First-principles data

[GGA-PBEsol] Ho₅Al₄ in P6₃/mcm: energy to promote an f electron to empty band states (Hubbard-I limit) = 4.8 eV